Simulation summary

According to DFT (PBEsol), the Ni vacancy on Al-terminated D513 Ni2Al3(0001) (most stable bulk-truncated termination) (remark: not checked against measurements; this ideal face wouldn't be stable in equilibrium) has an effective formation energy for the stoichiometric composition of the bulk at 300 °C, relative to that bulk of 0.41 eV.
According to r2SCAN meta-GGA, interstitial P in ferroelectric LiNbO3 in R3c (remark: a lower state may be missing) has an unpaired electron number in the q = +5 state of 0.0, an unpaired electron number in the q = +3 state of 0.0 and an unpaired electron number in the q = +2 state of 1.
According to HSE06 on r2SCAN+rVV10 geometries, Pca2_1 HfO$_{2}$:(La,Sc) with 6.25% La and 6.25% Sc on the cation sublattice and 3.12% charge-compensating V_O on the O sublattice (zero external stress, single Hf$_{28}$La$_{2}$Sc$_{2}$O$_{62}$ SQS cell, concerted ferroelectric switching by O migration across the cation layers via Pbcm) (remark: not checked against measurements) has a ferroelectric switching energy barrier of 169.2 meV per formula unit.
At the DFT (PBEsol) level, randomly distributed Al_Ta substitutional defects in trigonal Ta$_{2}$N in P$\bar{3}$m1 (defect-to-lattice-site ratio 3.0:100, corresponding to 5% of the tantalum positions) shows a typical Al–Al nearest-neighbor distance of 3.52 Å, a typical shortest Al–N distance for each Al atom of 2.15 Å, a typical shortest Al–Ta distance for each Al atom of 2.83 Å, a typical N–N nearest-neighbor distance of 3.05 Å, a typical shortest N–Ta distance for each N atom of 2.15 Å and a typical Ta–Ta nearest-neighbor distance of 2.94 Å.
According to scalar-relativistic CCSD(T), a neutral Sr atom interacting with a neutral Nb atom in vacuum (pair energy minus the sum of the isolated-atom energies, lowest state found) (remark: not checked against measurements) has a V(r = 0.9 Å) of 314.4 eV, a V(r = 1 Å) of 203.8 eV, a V(r = 1.1 Å) of 133.4 eV, a V(r = 1.2 Å) of 87.69 eV, a V(r = 1.3 Å) of 58.05 eV and a V(r = 1.4 Å) of 38.58 eV.
At the ωB97X-D3(BJ) level, gaseous TeMe(CF3)⁺ (doublet, cation of: methyl(trifluoromethyl)tellurium) shows a shortest central atom–ligand distance d(Te–C) of 2.098 Å, a longest Te–C distance from the central atom to a ligand of 2.205 Å and a bond angle ∠(C–Te–C) of 93 °.
According to RPBE//r2SCAN+rVV10, an inhibitor layer of trichloro(propyl)silane (bound by Si(nPr)Cl3 → SiC3H7* + 3 Cl*) on bare (110) face of tungsten (surface cell area 1.48 nm²) (remark: r2SCAN+rVV10 missed its lab check on layers' densities and losses) has a maximum coverage before sites run out or added molecules gain over 0.9 eV less than the first of 1.3 molecules per nm².
At the rev-vdW-DF2 with HSE06 band edges level, the point defect Pd$_\text{i}$ in orthorhombic Si$_{2}$ON$_{2}$ in Cmc2$_{1}$ (using elemental reference phases for the atomic chemical potentials) (remark: a lower state may be missing; not checked against measurements) shows a midgap formation energy of 2.77 eV and a favored charge state for the Fermi level at the gap center of 0.00 e.
At the DFT (PBEsol) level, self-diffusion along a symmetrical (10$\bar{1}$2)[1$\bar{2}$10] tilt grain boundary in hexagonal close-packed ruthenium (remark: the same calculation in r2SCAN missed its lab check) shows a Ru vacancy formation energy of 1.74 eV and a Ru self-interstitial formation energy of 4.29 eV.
According to r2SCAN+rVV10//rev-vdW-DF2, the reaction CH3CHNCH3* → CH3CNCH3* + H* on Al/Sc-terminated Al3Sc(111) (remark: the same calculation in rev-vdW-DF2 missed its lab check) has an activation barrier relative to the adsorbed reactant of 0.54 eV and an apparent activation energy relative to the gas-phase reactant of -1.39 eV.
At the HSE06 hybrid DFT level, the point defect Mn$_\text{Si}$ in zincblende SiGe (ordered alloy, lowest-energy configuration for each charge state) (remark: it may have changed its form; not checked against measurements) shows a ΔE$_{form}$ (-1% strain, uniaxial stress ∥ [110], q = -1, E$_{F}$ at VBM, most stable orientation) of -117 meV.
At the HSE06 on r2SCAN geometries level, an O atom (bonded to 3 Ga; 2.75 Å from the defect) at an O vacancy (charge 0; the missing O was bonded to 1 In and 2 Ga; nearest metals In at 1.4 Å, Ga at 2.0 Å, Ga at 2.5 Å, Zn at 3.5 Å and Ga at 3.5 Å) in amorphous In-Ga-Zn-O (In:Ga:Zn = 2:3:1) (remark: such values missed their lab check; a learned potential made the glass) shows a ¹⁷O NMR quadrupolar coupling parameter C_Q of 5.51 MHz.
At the PBEsol ΔSCF on r2SCAN+rVV10 geometries level, a C atom (in C6H7; bonded to 3 H and C) of reacted Pt(MeCp)Me3 (split into C8H13Pt (on Si) and CH3 (on Si)) on bare Si(100) slab with p(2×2) dimer buckling (adsorbate coverage of 0.85 per nm²) (remark: its lab check passed, but had no case like this; other products may be lower) shows a C 1s BE (vs. E$_{vac}$ of the adsorbate-free surface, one-point calibration to experiment) of 289.98 eV.
According to RPBE on rescaled r2SCAN geometries, a freestanding 1.01-nm-diameter nanowire oriented along the [100] direction of tetragonal TaAs in I4$_{1}$md (16 atoms per unit cell, composition Ta$_{8}$As$_{8}$) (remark: this method missed its lab check on elements' work functions; partly reconstructed from the ideal cut) has a WF of 4.15 eV.
According to ωB97M-V/SMD//B3LYP-D4, the second transition state in the aqueous oxidation of the Si-Si bond of SiH2(OH)-Si(SiH3)3 (a cluster model of silicon) by HO2⁻ (3 further explicit waters, etchant at 1 mol/L, multistep oxidation; at this point: Si-O forms, Si-Si breaks and O-O breaks) has a Si–Si(leaving group) Wiberg bond index of 0.59, a partial charge on the central Si from IAO population analysis of 1.09 e and an IAO-derived partial atomic charge on the Si being displaced of -0.27 e.
According to rev-vdW-DF2, MoCl$_{5}$* dissociation into MoCl$_{4}$* and Cl* on the Si-terminated (112) surface of tetragonal MoSi$_{2}$ with 7.3 preadsorbed H atoms per nm² (supercell area of 1.24 nm²) (remark: this method missed its lab check on clean surfaces' barriers; the surface itself rearranges; the layer rearranges into a higher form than its reference, and a lower one may exist; it binds differently on the clean surface) has an E$_{TS}$(covered) − E$_{TS}$(clean), both relative to the gas phase of 1.48 eV.
At the r2SCAN on r2SCAN+rVV10 geometries level, an N atom (bonded to 2 N, and to Ti of the surface) of intact adsorbed benzotriazole on bare TiN(100) (coverage 0.86 per nm²) shows a Bader charge on N in the ground state of -0.27 e, a Bader charge of N with the core hole (hole charge included) of -0.55 e and an increase in the adsorbate's Bader electron population with the core hole (an overestimate of the charge transfer) of 1.05.
According to RPBE on r2SCAN geometries, the recoil ejection of N from the surface of bare (10$\bar{1}$0)-oriented AlN surface (kick 50° from the outward normal at a random open azimuth to the N atom, which has 3 N-Al bonds to the surface and is outermost, 0.93 nm² cell at 0 K) (remark: not checked against measurements) has an unrelaxed binding energy of N (cost of removal as a neutral atom, all atoms fixed) of 8.42 eV.
At the PBE0-D3(BJ)//ωB97X-D3(BJ) level, the gas-phase insertion WCl5 + SiH2 → W(SiH2Cl)Cl4 (remark: the same calculation in ωB97M-V missed its lab check on transition metals' reaction enthalpies; strong spin-orbit coupling is left out; the bond is only partly broken in the product) shows an enthalpy change of the reaction at 298 K of -265.4 kJ mol⁻¹.
At the PBEsol on HSE06 geometries level, Mg on Si's site next to a vacancy of C in 4H-SiC in P63mc (4H polytype, charge -1, spin 1/2, on the hexagonal site of C and the quasi-cubic site of Si, about Cs symmetry, nucleus: Si with 3 C at 1.87 to 1.91 Å, 3.2 Å from the atom with the most spin, mean of 2 alike) shows a spin density integrated over the atom's Voronoi cell of 0.093 electrons.
At the r2SCAN+rVV10 level, Rh on Mo's site in free-standing monolayer 2H-MoTe2 (remark: such values missed their lab check) shows an E(2+/1+) - E$_{VBM}$ of -0.37 eV, an E$_{CBM}$ - E(2+/1+) of 1.54 eV, a vacuum-referenced (+2/+1) charge transition level of -5.44 eV, an E(1+/0) - E$_{VBM}$ of 0.26 eV, an E$_{CBM}$ - E(1+/0) of 0.91 eV and a vacuum-referenced (+1/0) charge transition level of -4.81 eV.
At the ωB97M-V//r2SCAN+rVV10 level, the reaction AlCl2* + F* → Al vacancy + AlFCl2(g) at a top Al atom (originally bonded to 2 O and 2 F) on amorphous Al2O3 with 7.2 F per nm² (1.11 nm² cell) (remark: not checked against measurements; a state may be metastable; one patch of a glass that a learned potential made; the surface is metastable, as it has a lower form) shows a desorption energy of the volatile etch product of 3.02 eV.
At the r2SCAN meta-GGA level, Ru on W's site in amorphous Ni55W45 (mean over sites) (remark: not checked against measurements; a learned potential made the glass; only 1 site gave a value; sites were chosen for an easy hop of the host's atom) shows an attractive interaction energy with a neighbouring W vacancy (negative if repulsive) of 0.06 eV and a barrier to jump into a neighbouring W vacancy of 0.80 eV.
At the G0W0 from r2SCAN + r2SCAN relaxation energies level, the point defect Pt$_\text{Ga}$ in alpha-Ga$_{2}$O$_{3}$ (remark: spin-orbit coupling matters here, and is left out; less sure for a partly filled d or f shell; the host's gap may be too narrow; not converged with the cell's size; not checked against measurements) shows an E(2+/1+) - E$_{VBM}$ of 0.56 eV.
According to HSE06 on r2SCAN geometries, a Zn atom (bonded to 4 O at 1.89 to 2.04 Å) in amorphous In-Zn-O with In:Zn = 1:2 (quenched sample no. 1, free of defects) (remark: such values missed their lab check; a learned potential made the glass) has a ⁶⁷Zn quadrupolar coupling constant C_Q of -18.9 MHz.
According to ωB97M-V//ωB97X-D3(BJ), gaseous Ta(NtBu)(NEt2)2⁺ (rearranged, cation of: (tert-butylimido)bis(diethylamido)tantalum) has a 2S+1 (ground state) of 1.
According to transition-state theory on r2SCAN+rVV10, the reaction MoO2Br2 → MoO2Br* + Br* on amorphous MoO$_{3}$ with an OH density of 4.1 nm⁻², as a model of native Mo oxide (A = 1.46 nm², P = 10 Pa) (remark: this method missed its lab check on sticking probabilities; from a constrained structure, not a true saddle; one patch of a glass that a learned potential made; the product can fall back, so it assumes a further step that takes 1 s; with estimated vibrations) has a common logarithm of the net per-site reaction rate in s⁻¹ at 150 °C, competition from other reactions ignored of -7.9, a common logarithm of the net per-site reaction rate in s⁻¹ at 250 °C, competition from other reactions ignored of -9.1, a common logarithm of the net per-site reaction rate in s⁻¹ at 350 °C, competition from other reactions ignored of -9.9 and a common logarithm of the net per-site reaction rate in s⁻¹ at 450 °C, competition from other reactions ignored of -10.4.
At the r2SCAN meta-GGA level, Al substitution for Si at the (103)[010] symmetric tilt GB in C11b-type WSi$_{2}$ (areal solute density 1/1.00 nm⁻²) (remark: not checked against measurements) shows an energy change on moving the solute from a substitutional site in bulk WSi$_{2}$ to the most stable segregation site of -0.42 eV.
According to r2SCAN meta-GGA, Ge-vacancy-assisted migration of Ge-site Te in Ge (path: the lowest for long-range travel, charge -2) (remark: this method missed its lab check) has an activation energy for migration under hydrostatic strain, volume change -1.5% of 1.338 eV, an activation energy for migration under hydrostatic strain, volume change +1.5% of 1.341 eV, a diffusion barrier with -2% equibiaxial strain applied in the (001) plane (most favourable orientation) of 1.312 eV, a diffusion barrier with +2% equibiaxial strain applied in the (001) plane (most favourable orientation) of 1.333 eV, an activation energy for migration in the most favorable orientation, uniaxially stressed along [110] to -1% strain of 1.320 eV and an activation energy for migration in the most favorable orientation, uniaxially stressed along [110] to +1% strain of 1.314 eV.
According to CCSD(T)//PBE0-D3(BJ), the gas-phase reaction SbH2(NHMe) → SbH3 + HN=CH2 (remark: not checked against measurements) has a single-step barrier height in enthalpy at 298 K of 303.1 kJ mol⁻¹.
At the ωB97M-V without VV10//ωB97X-D3(BJ) level, gaseous CH2=CF (name: 1-fluorovinyl radical) shows a μ$_{tot}$ of 1.05 D.
According to harmonic transition-state theory on RPBE//rev-vdW-DF2, the reaction SiH3N(C(CH3)(NCH(CH3)2))(CH(CH3)2)* → iPr-amd* + SiH3* on Ni-terminated δ-Ni2Si(100) (axes b < a < c) (iPr-amd: N,N'-diisopropylacetamidinate) (remark: it probably has a faster way to split) has a 200 °C forward rate constant, log10(k/s⁻¹) of -0.4, a 300 °C forward rate constant, log10(k/s⁻¹) of 1.8, a 400 °C forward rate constant, log10(k/s⁻¹) of 3.4, a log10 of the backward rate constant in site⁻¹ s⁻¹ at 300 °C and unit coverages of -3.0 and a log10 of the reaction probability per gas-surface collision at 300 °C of -12.3.